Calculated properties

| formula | case | theory | nearest Ru neighbor distance of the O solute [angstrom] | Bader charge on the O solute atom [e] | Voronoi atomic volume of segregated O [Å^3] |
|---|---|---|---|---|---|
| O segregated at the Σ7 (21-30)[0001] symmetric tilt grain boundary in hcp Ru | site of lowest segregation energy, one solute atom per 0.61 nm² | r2SCAN | 1.97 | -1.00 | 11.0 |